According to HSE06, spinel Sc₂CdSe₄ has a calculated minimum direct energy gap of 1.36 eV and a calculated SOC-corrected band gap of 1.20 eV. According to r2SCANh, MgCa₁₅Ge₁₆N₃₂ (I-4) has a ΔE_f of -0.78 eV/atom. At the r2SCAN level, Sc3Ir4Ga8 (Fm-3m) shows a ΔE_f of -0.74 eV/atom. According to r2SCAN+rVV10, Ta₂Zn₂O₇ (C2/m) has a mean atomic volume of 13.3 Å^3/atom. According to HSE06, TcBi₂₃Te₂₄Se₂₄ (Cm) has a calculated band-gap energy of 0.00 eV. At the r2SCAN level, WZr₁₅O₃₂ (P1) shows a mean atomic volume of 11.2 Å^3/atom. According to HSE06, cadmium diarsenide (CdAs₂) (I4₁22) has a calculated minimum direct energy gap of 1.50 eV, a calculated SOC-corrected band gap of 0.91 eV, a density ρ of 5.70 g/cc and a signed distance to the hull of all other phases (positive above) of 6 meV/atom. Experiment gives it a band gap of 1.0 eV (tetragonal) and a density of 5.88 g/cm³ (tetragonal). At the HSE06 level, Ag₂SiSe₂S (Cmc2₁) shows a calculated band-gap energy of 1.72 eV. At the r2SCAN level, RhV₂C (P6₃/mmc) shows a G of 112 GPa and a Young's modulus E of 294 GPa. At the r2SCAN+U level, V₂HoCaO₆ (Pc) (remark: 4f moments left out) shows a maximum on-site magnetic moment of 1.41 μB, a magnetic polarization J of 0.32 T and an energetic preference for ferromagnetism over the lowest-lying alternative ordering of 2 meV per magnetic atom. According to r2SCAN+rVV10, the Zr₃N₂(103) surface (Immm) has a surface energy per unit area of 1.87 J/m2. According to r2SCAN, the IrGe(011) surface (Pnma) (remark: on (011), O next to Ge, H to Ir) has an energy barrier for H₂O dissociation from the molecularly adsorbed state (r²SCAN) of 0.51 eV, a r2SCAN activation energy for H₂O dissociation from the gas phase of 0.10 eV, a dissociative chemisorption energy of H₂O with fragments on neighbouring sites at the r²SCAN level of -0.90 eV and a r2SCAN saddle-point energy for H₂O dissociation of 0.1 eV. According to r2SCAN, interstitial beryllium in monoclinic zirconium oxide (P2₁/c) has a binding energy of a single interstitial Be atom of -2.32 eV, a relaxation volume of one Be interstitial of 3.3 Å^3 and a net spin moment change of the simulation cell after inserting one beryllium atom of 0.00 μB. According to r2SCAN, Be₄TaZr (F-43m) has a density ρ of 6.90 g/cc, a signed distance to the hull of all other phases (positive above) of 122 meV/atom, an atomisation energy per atom of 4.93 eV/atom and a density of states at the Fermi level of 0.35 per eV per atom. According to r2SCAN, the (40-1) surface of V3W4Mo4 (C2/m) has an E_vac − E_F of 4.21 eV. At the r2SCAN level, a neutral vacancy on the nitrogen sublattice in Zr₄HfN₆ (Cmcm) shows a M_tot(with vacancy) − M_tot(pristine) of 0.00 μB. According to r2SCAN+rVV10, stannite copper cadmium tin selenide (I-42m) has a density ρ of 5.79 g/cc, a signed distance to the hull of all other phases (positive above) of 9 meV/atom, an atomisation energy per atom of 3.42 eV/atom and a density of states at the Fermi level of 0.00 per eV per atom. In the lab, Cu2CdSnSe4 (I-42m) shows a density of 5.75 g/cm³ (tetragonal, experimental density). According to r2SCAN+rVV10, the kesterite ZnCu₂GeTe₄(123) surface has a surface energy per unit area of 0.57 J/m2. At the rev-vdW-DF2 level, the ScTeSe₄(310) surface (C2/m) shows an E_vac − E_F of 5.23 eV. According to DD-r2SCANH, H₅BNCl (Cmc2₁) has a DD-r2SCANH minimum direct gap minus fundamental gap of 0.19 eV. According to r2SCAN, GaSr₂Si (Amm2) has a ΔE_f of -0.54 eV/atom. At the r2SCAN level, SrSiO3 (P-1) shows a ΔE_f of -3.25 eV/atom. In experiments on SrSiO3 (C2/c), the formation enthalpy is -390.4 kcal/mol, or -3.386 eV/atom (298 K). At the r2SCAN level, Pa₁₅SbN₁₆ (Im-3m) shows a total magnetic moment per atom of 0.00 μB per atom. At the HSE06 level, Nb₂Ba₄O₉ (P6₃/m) shows a calculated minimum direct energy gap of 5.16 eV.